DFT results

compound & system & functional & remark & E$_{B}$(O 1s) (adsorbate-free surface E$_{vac}$ = 0, calibrated to one experimental line) [eV] & O 1s relative binding energy (substrate line set to zero) [eV] \\
\hline
hydroxylated monoclinic HfO2(-111), with 2.3 terminal OH and 2.3 bridging OH per nm² & surface O atom (bonded to Hf, and to Hf of the adsorbate; accepting an H bond from O; level with the adsorbate-free surface's top heavy atom) beside the adsorbed product of the step O-Hf(NEtMe)3* → O-Hf(NEtMe)(NMeCHMe)* + HNEtMe (earlier: Hf(NEtMe)4 binds at O-H and loses NEtMe as HNEtMe), coverage 0.76 per nm² & HSE06 ΔSCF on r²SCAN+rVV10 geometries & its lab check passed, but had no case like this; the product may have lower forms & 534.93 & -0.27 \\